{"compound": "monoclinic PaPb₂Br₈", "space_group": "C2/m, No. 12", "method": "r2SCAN+rVV10", "conduction-band density-of-states effective mass [mₑ]": 8.5, "effective density of states in the conduction band at 300 K [cm^-3]": 6.2e+20, "energy distance to the next-lowest conduction band with the same spin orientation [eV]": 0.04, "energy separation to the opposite-spin conduction band minimum [eV]": 0.21, "m_dh* [mₑ]": 18, "valence-band effective DOS at 300 K [cm^-3]": 2e+21}
{"compound": "Cs5AuO2(CO3)", "space_group": "Pmm2", "method": "r2SCAN+rVV10", "conduction-band density-of-states effective mass [mₑ]": 1.5, "effective density of states in the conduction band at 300 K [cm^-3]": 4.5e+19, "energy separation to the next conduction band [eV]": 1.35, "m_h [mₑ]": 2.2, "m_dh* [mₑ]": 5.1, "valence-band effective DOS at 300 K [cm^-3]": 2.9e+20}
{"compound": "tetragonal Gd₄Si₂O₇Se₃", "space_group": "I4₁/amd, No. 141", "method": "r²SCAN", "conduction-band density-of-states effective mass [mₑ]": 14, "effective density of states in the conduction band at 300 K [cm^-3]": 1.3e+21, "energy distance to the next-lowest conduction band with the same spin orientation [eV]": 0.00, "energy separation to the opposite-spin conduction band minimum [eV]": 0.30, "m_h [mₑ]": 1.0, "m_dh* [mₑ]": 0.62}
{"compound": "orthorhombic FrOCN", "space_group": "Ima2, No. 46", "method": "r²SCAN", "conduction-band density-of-states effective mass [mₑ]": 0.48, "effective density of states in the conduction band at 300 K [cm^-3]": 8.3e+18, "energy separation to the next conduction band [eV]": 1.89, "m_h [mₑ]": 4.9, "m_dh* [mₑ]": 5.9, "valence-band effective DOS at 300 K [cm^-3]": 3.6e+20}
{"compound": "monoclinic GaSr₂NaP₃", "space_group": "C2/m, No. 12", "method": "r²SCAN", "conduction-band density-of-states effective mass [mₑ]": 1.1, "effective density of states in the conduction band at 300 K [cm^-3]": 2.7e+19, "energy separation to the next conduction band [eV]": 0.68, "m_h [mₑ]": 0.53, "m_dh* [mₑ]": 1.0, "valence-band effective DOS at 300 K [cm^-3]": 2.6e+19}
{"compound": "orthorhombic K₂Na(CO₃)(HCO₃)·2H₂O", "space_group": "Pnma, No. 62", "method": "r2SCAN+rVV10", "conduction-band density-of-states effective mass [mₑ]": 0.60, "effective density of states in the conduction band at 300 K [cm^-3]": 1.2e+19, "energy separation to the next conduction band [eV]": 0.76, "m_h [mₑ]": 20, "m_dh* [mₑ]": 17, "valence-band effective DOS at 300 K [cm^-3]": 1.8e+21}
{"compound": "tetragonal CaSr₂PN", "space_group": "P4/mmm, No. 123", "method": "r²SCAN", "conduction-band density-of-states effective mass [mₑ]": 0.26, "effective density of states in the conduction band at 300 K [cm^-3]": 3.3e+18, "energy separation to the next conduction band [eV]": 0.25, "m_h [mₑ]": 0.47, "m_dh* [mₑ]": 0.71, "valence-band effective DOS at 300 K [cm^-3]": 1.5e+19}
{"compound": "YbBiCl6", "space_group": "C2", "method": "r2SCAN+rVV10", "conduction-band density-of-states effective mass [mₑ]": 19, "effective density of states in the conduction band at 300 K [cm^-3]": 2.1e+21, "energy distance to the next-lowest conduction band with the same spin orientation [eV]": 4.09, "m_h [mₑ]": 4.4, "hole effective mass parallel to the layers [mₑ]": 4.5, "m_dh* [mₑ]": 7.5}
{"compound": "monoclinic PdY₂CaO₆", "space_group": "P2₁/c, No. 14", "method": "r²SCAN", "conduction-band density-of-states effective mass [mₑ]": 8.4, "effective density of states in the conduction band at 300 K [cm^-3]": 6.1e+20, "energy separation to the next conduction band [eV]": 0.00, "m_h [mₑ]": 2.0, "m_dh* [mₑ]": 1.9, "valence-band effective DOS at 300 K [cm^-3]": 6.6e+19}
{"compound": "tetragonal RuCs₃F₇", "space_group": "P4/mbm, No. 127", "method": "r²SCAN", "conduction-band density-of-states effective mass [mₑ]": 8.3, "effective density of states in the conduction band at 300 K [cm^-3]": 6e+20, "energy distance to the next-lowest conduction band with the same spin orientation [eV]": 0.00, "energy separation to the opposite-spin conduction band minimum [eV]": 1.97, "m_dh* [mₑ]": 19, "valence-band effective DOS at 300 K [cm^-3]": 2.1e+21}
{"compound": "monoclinic BiEuO₂I", "space_group": "P2₁/m, No. 11", "method": "r²SCAN", "conduction-band density-of-states effective mass [mₑ]": 2.3, "effective density of states in the conduction band at 300 K [cm^-3]": 9e+19, "energy distance to the next-lowest conduction band with the same spin orientation [eV]": 0.31, "energy separation to the opposite-spin conduction band minimum [eV]": 0.02, "m_h [mₑ]": 44, "m_dh* [mₑ]": 21}
{"compound": "tetragonal CaB₂H₈", "space_group": "P4₂/m, No. 84", "method": "r²SCAN", "conduction-band density-of-states effective mass [mₑ]": 2.5, "effective density of states in the conduction band at 300 K [cm^-3]": 1e+20, "energy separation to the next conduction band [eV]": 0.04, "m_h [mₑ]": 1.2, "m_dh* [mₑ]": 1.1, "valence-band effective DOS at 300 K [cm^-3]": 3.1e+19}
{"compound": "monoclinic ReH₂Cl₆", "space_group": "C2/c, No. 15", "method": "r2SCAN+rVV10", "conduction-band density-of-states effective mass [mₑ]": 18, "effective density of states in the conduction band at 300 K [cm^-3]": 1.9e+21, "energy distance to the next-lowest conduction band with the same spin orientation [eV]": 0.01, "m_dh* [mₑ]": 15, "valence-band effective DOS at 300 K [cm^-3]": 1.4e+21, "energy separation to the next valence band of the same spin [eV]": 0.05}
{"compound": "tetragonal Cu₂La₂O₂TeS", "space_group": "P4mm, No. 99", "method": "r²SCAN", "conduction-band density-of-states effective mass [mₑ]": 0.83, "effective density of states in the conduction band at 300 K [cm^-3]": 1.9e+19, "energy separation to the next conduction band [eV]": 0.17, "m_h [mₑ]": 0.70, "m_dh* [mₑ]": 2.0, "valence-band effective DOS at 300 K [cm^-3]": 7.3e+19}
{"compound": "monoclinic ZnNa₂PH", "space_group": "P2₁/m, No. 11", "method": "r²SCAN", "conduction-band density-of-states effective mass [mₑ]": 1.0, "effective density of states in the conduction band at 300 K [cm^-3]": 2.7e+19, "energy separation to the next conduction band [eV]": 0.00, "m_h [mₑ]": 0.48, "m_dh* [mₑ]": 2.1, "valence-band effective DOS at 300 K [cm^-3]": 7.8e+19}
{"compound": "Tl3Zn2F7", "space_group": "I4/mmm", "method": "r²SCAN", "conduction-band density-of-states effective mass [mₑ]": 2.3, "effective density of states in the conduction band at 300 K [cm^-3]": 8.5e+19, "energy separation to the next conduction band [eV]": 0.05, "m_h [mₑ]": 2.0, "m_dh* [mₑ]": 4.5, "valence-band effective DOS at 300 K [cm^-3]": 2.4e+20}